With r²SCAN, we obtain for LaIrIn5 (P4/mmm) a plasma energy ħω_p along a of 5.0 eV and a ħω_p,c of 4.0 eV.
Calculations on Sc2RuSi2 (C2/m) with r²SCAN yield a wavenumber shift per unit pressure of the highest-lying mode of 3.9 cm-1/GPa, a Grüneisen parameter of the highest-frequency mode of 1.19, a γ_min for phonon modes with ω ≥ 50 cm-1 of 0.7 and a bulk modulus of 129 GPa.
With r²SCAN+U, we obtain for Ba3Fe3NbSi2O14 (P321) (at 300 K) a phonon frequency below which 50% of the heat is carried for a grain size of 100 nm of 52 cm-1 and a phonon frequency below which 90% of the heat is carried for a grain size of 100 nm of 240 cm-1.
Calculations on Sr3YIrO6 (R-3c, no. 167) with r²SCAN yield a slope of E_g(T) at T = 300 K of -1.03 meV/K, a band gap ZPR of -559 meV, a total bandgap shift (zero-point + thermal) at 300 K of -716 meV, a change in band gap from 0 to 300 K of -157 meV and a mean ε_∞ of 4.50.
Calculations on RhSnS (P21/c, no. 14) with r²SCAN yield a √⟨u²⟩ per Cartesian component for Rh at 298 K of 0.060 Å, a √⟨u²⟩ per Cartesian component for Sn at 298 K of 0.070 Å and a √⟨u²⟩ per Cartesian component for S at 298 K of 0.070 Å.
Calculations on SrZr4N6 (Cmcm) with r²SCAN yield a mean onsite force constant of the strontium atoms of 142 N/m, a mean onsite force constant of the zirconium atoms of 290 N/m and a mean onsite force constant of the nitrogen atoms of 201 N/m.
With r²SCAN, we obtain for CuMgZn2Se4 (I-42m, no. 121) a √⟨u²⟩ per Cartesian component for Cu at 298 K of 0.123 Å, a √⟨u²⟩ per Cartesian component for Mg at 298 K of 0.126 Å, a √⟨u²⟩ per Cartesian component for Zn at 298 K of 0.123 Å and a √⟨u²⟩ per Cartesian component for Se at 298 K of 0.110 Å.
Calculations on V2SiO4 (Pnma, no. 62) with r²SCAN+U (remark: without LO-TO splitting) yield a highest Γ-point phonon frequency of 965 cm-1.